PET-MAD-S 1.6 (machine-learned potential) gives ordered GeS₀.₅Te₀.₁₂₅Se₀.₃₇₅ (Cm) (remark: doubtful: it includes the strain energy of another functional's geometry) a ΔE_mix vs. Pmn21 Ge₂SSe and Pmn21 Ge₂STe of 5.234 meV per atom.